Computed values

| compound | case | method | remark | log10 of the uptake rate on Cu(111) over that on SiO2 (150 °C) | log10 of the uptake rate on Cu(111) over that on SiO2 (250 °C) | log10 of the uptake rate on Cu(111) over that on SiO2 (350 °C) |
|---|---|---|---|---|---|---|
| clean Cu(111) vs. amorphous SiO2 with 4.1 OH/nm² | initial uptake of (cyclopentadienyl)tris(dimethylamido)hafnium after the inhibitor 1-hexyne (100 Pa; a full layer wherever it stays), p_precursor = 10 Pa | transition-state theory on optB88-vdW//r2SCAN+rVV10 (no better than guessing on published processes) | r2SCAN+rVV10 missed its lab check on sticking probabilities; first steps on ideal surfaces, not a film's selectivity; one patch of a glass that a learned potential made; the slab has a lower form; this approach missed its lab check on selectivity; uptake on Cu(111) is rough | -0.1 | -43.2 | -37.7 |